Calculations on Y5LaN6 (space group C2/m) with r2SCAN meta-GGA yield a mass density of 6.024 g/cc, an average nearest-neighbour interatomic distance of 2.429 angstrom, a length of lattice vector a of 6.088 angstrom, a lattice constant b of 10.54 angstrom, a lattice parameter c of 6.080 angstrom and a conventional-cell β of 109.5 °. Calculations on Ag2GeSeTe (space group P21/m) with r2SCAN meta-GGA yield a mass density of 6.794 g/cc, an average nearest-neighbour interatomic distance of 2.636 angstrom, a length of lattice vector a of 7.107 angstrom, a lattice constant b of 4.094 angstrom, a lattice parameter c of 8.437 angstrom and a conventional-cell β of 99.75 °. With r2SCAN meta-GGA, we obtain for ordered SnS₀.₈Se₀.₂ (space group I4/mmm, tetragonal) a mass density of 5.310 g/cc, an average nearest-neighbour interatomic distance of 2.872 angstrom, a length of lattice vector a of 4.138 angstrom, a lattice parameter c of 29.25 angstrom and an average of the 6 shortest interatomic distances from the Sn site of 2.926 angstrom. Calculations on Fr₂BiP₂ (space group Fmmm, orthorhombic) with HSE06 hybrid DFT yield a mass density of 5.391 g/cc, an average nearest-neighbour interatomic distance of 2.942 angstrom, a length of lattice vector a of 10.36 angstrom, a lattice constant b of 10.80 angstrom, a lattice parameter c of 15.78 angstrom and an avg. distance from Bi to its 2 NNs of 2.576 angstrom. With HSE06+D3, we obtain for ZrAs2O6F2 (space group P-3m1) (at 8 GPa) a mass density of 4.722 g/cc, an average nearest-neighbour interatomic distance of 1.691 angstrom, a shortest F nearest-neighbour distance of 1.710 angstrom and a longest F–neighbour distance in the first coordination sphere of 1.710 angstrom. With HSE06 hybrid DFT, we obtain for Fr₂K₂OBrCl (space group I4mm, tetragonal) a mass density of 4.246 g/cc, an average nearest-neighbour interatomic distance of 2.937 angstrom, a length of lattice vector a of 5.299 angstrom, a lattice parameter c of 18.26 angstrom, an avg. distance from Br to its 9 NNs of 3.703 angstrom and an avg. distance from Cl to its 9 NNs of 3.667 angstrom. Calculations on cadmium sulfate (space group Cmcm, orthorhombic) with r2SCAN meta-GGA yield a mass density of 4.385 g/cc, an average nearest-neighbour interatomic distance of 1.604 angstrom, a length of lattice vector a of 5.347 angstrom, a lattice constant b of 8.217 angstrom, a lattice parameter c of 7.188 angstrom and an average of the 6 shortest interatomic distances from the Cd site of 2.305 angstrom. When CdSO4 (orthorhombic, Pmn21) is measured, the density is 4.69 g/cm³ (298 K). Calculations on delta-Ni2Al3 (space group P-3m1) with r2SCAN meta-GGA yield a mass density of 4.873 g/cc, an average nearest-neighbour interatomic distance of 2.421 angstrom, a length of lattice vector a of 4.001 angstrom, a lattice parameter c of 4.874 angstrom and an average of the 11 shortest interatomic distances from the Ni site of 2.529 angstrom. In the lab, it shows a density of 4.787 g/cm³ (X-ray) and a = 4.036, c = 4.9 Å (Ni2Al3 type). Calculations on PbHg₂MgS₄ (space group I4̄, tetragonal) with DFT (PBEsol) yield a mass density of 5.931 g/cc, an average nearest-neighbour interatomic distance of 2.526 angstrom, a length of lattice vector a of 5.960 angstrom, a lattice parameter c of 11.99 angstrom and an avg. distance from S to its 4 NNs of 2.593 angstrom. Calculations on FeGaSi (space group F4̄3m, cubic) with r2SCAN meta-GGA (remark: doubtful: a missing or small moment may come from starting with too little spin, or none) yield a mass density of 6.165 g/cc, an average nearest-neighbour interatomic distance of 2.378 angstrom, a length of lattice vector a of 5.491 angstrom and an average of the 4 shortest interatomic distances from the Si site of 2.378 angstrom. With r2SCAN meta-GGA, we obtain for Ag₄In₃GaO₈ (space group P3̄m1, trigonal) a mass density of 7.195 g/cc, an average nearest-neighbour interatomic distance of 2.097 angstrom, a length of lattice vector a of 3.206 angstrom, a lattice parameter c of 25.24 angstrom and an average of the 2 shortest interatomic distances from the Ag site of 2.088 angstrom. With DFT (PBEsol), we obtain for Ag2AuIn (space group P4/mmm) a mass density of 12.30 g/cc, an average nearest-neighbour interatomic distance of 2.877 angstrom, a length of lattice vector a of 4.069 angstrom, a lattice parameter c of 4.302 angstrom and an average of the 12 shortest interatomic distances from the Ag site of 2.933 angstrom. With r2SCAN meta-GGA, we obtain for TaB4 (space group P63/mmc) a mass density of 8.521 g/cc, an average nearest-neighbour interatomic distance of 1.837 angstrom, a length of lattice vector a of 2.974 angstrom, a lattice parameter c of 11.40 angstrom and an average of the 8 shortest interatomic distances from the Ta site of 2.371 angstrom. Calculations on Sr3Ti2ZrO9 (space group P-3m1) with r2SCAN meta-GGA yield a mass density of 5.191 g/cc, an average nearest-neighbour interatomic distance of 2.123 angstrom, a length of lattice vector a of 5.631 angstrom, a lattice parameter c of 6.919 angstrom and an average of the 6 shortest interatomic distances from the Zr site of 2.066 angstrom. With HSE06 hybrid DFT, we obtain for Na₂LiAg₃C₆ (space group R32, rhombohedral) a mass density of 3.032 g/cc, an average nearest-neighbour interatomic distance of 1.758 angstrom, a length of lattice vector a of 7.308 angstrom, a lattice parameter c of 15.93 angstrom, an avg. distance from Li to its 6 NNs of 2.325 angstrom and an avg. distance from Na to its 6 NNs of 2.615 angstrom. Calculations on Na₂CdSnTe₄ (space group I4̄, tetragonal) with r2SCAN meta-GGA yield a mass density of 4.260 g/cc, an average nearest-neighbour interatomic distance of 2.859 angstrom, a length of lattice vector a of 7.236 angstrom, a lattice parameter c of 11.73 angstrom and an average of the 4 shortest interatomic distances from the Cd site of 2.832 angstrom.